Simulation summary

formula	system	functional	remark	Fermi-level-referenced O 1s binding energy (calibrated with one measured line) [eV]
(010)-oriented monoclinic HfO$_{2}$ between two (001)-oriented TiN electrodes with O added at an areal density of 7.5 nm⁻²	O atom (bonded to 1 Ti at 1.95 Å and 2 Hf at 2.13 to 2.17 Å; 1.6 Å from the defect's centre; 1.9 Å into the monoclinic HfO2(010) from the electrode's outer plane) at an O vacancy (2.1 Å into the monoclinic HfO2(010) from the electrode's outer plane) in a stack	LAK ΔSCF on r2SCAN geometries	atoms' shifts narrowly missed their lab check; one small model of the interface; includes a wider rearrangement of the stack; the oxide's binding energies are probably too high	530.58